LDA run on Mn6Nb4SiGe [P-3m1] (remark: doubtful: it includes the strain energy of another functional's geometry) finished: mixing energy relative to Nb2Mn3Ge and Nb2Mn3Si in the P63/mmc structure = 0.579 meV atom⁻¹